First-principles data

When CsTiVBr₆ in C2 is calculated with r²SCAN+U+rVV10 shifted to the HSE06 gap, the calculated onset above band gap is 0.02 eV, the onset of direct absorption at 10 per μm is 4.10 eV, the direct absorption at 589 nm is 0.00 per μm and the efficiency of an ideal solar cell 0.5 μm thick by direct absorption is 8.3 %.

We ran r²SCAN+rVV10 on SrCaAsBr in R3m and found that its field gradient Vzz (Br) is -3.28 ×10²¹ V/m², its field gradient's asymmetry (Br) is 0.00, its quadrupole coupling size (Br) is 24.5 MHz and its highest NQR line (Br) is 12.3 MHz.

When TlFe2SnO6 in P1 is calculated with r²SCAN+U, the states at Fermi level with spin-orbit coupling is 0.05 per eV per atom.

We ran r²SCAN+rVV10 on BaYAu₂Sb₂ in P-3m1 and found that its resistivity times mean free path along worst axis is 159 ×10⁻¹⁶ Ω m².

When Zr6MnAs2 in P-62m is calculated with DFT-r2SCAN, the nearest neighbours (Zr–Mn) is 2.63 Å and the nearest neighbours (Zr–As) is 2.85 Å.

We ran DFT-r2SCAN on SrSnN in P4/nmm and found that its absorption of a small sphere in water (400 to 700 nm) is 37 μm²/μm³ and its absorption of a small sphere in water (700 to 1350 nm) is 3.6 μm²/μm³.

When La₂CuAg in Pmn2₁ is calculated with DFT-r2SCAN, the mean Bader basin volume (La) is 26.7 Å³, the mean Bader basin volume (Cu) is 25.1 Å³ and the mean Bader basin volume (Ag) is 28.8 Å³.

We ran r²SCAN+U+rVV10 on C2H6KO10P2V2 in P-1 and found that its energy above hull is 135 meV/atom and its density is 2.53 g/cm³.

When RbK2OI in P4/mmm is calculated with r²SCAN+rVV10, the energy above hull is 16 meV/atom, the cohesive energy is 2.81 eV/atom, the density is 3.33 g/cm³ and the formation energy with spin-orbit coupling is -1.412 eV/atom.

When BaPb₂Sn₃Se₆ in C2/m is calculated with r²SCAN+rVV10, the field gradient Vzz (Ba) is -4.61 ×10²¹ V/m², the field gradient's asymmetry (Ba) is 0.92, the quadrupole coupling size (Ba) is 26.3 MHz, the highest NQR line (Ba) is 14.9 MHz, the field gradient Vzz (Pb) is -5.25 ×10²¹ V/m² and the field gradient's asymmetry (Pb) is 0.09.

We ran DFT-r2SCAN on Ti₂Ta₃Ru in P6₃/mmc and found that its nearest neighbours (Ta–Ru) is 2.60 Å and its nearest neighbours (Ti–Ta) is 2.99 Å.

When Cs3PSe4 in Pnma is calculated with r²SCAN+rVV10, the mean Bader charge (Cs) is 0.79 e, the mean Bader charge (P) is 0.57 e and the mean Bader charge (Se) is -0.74 e.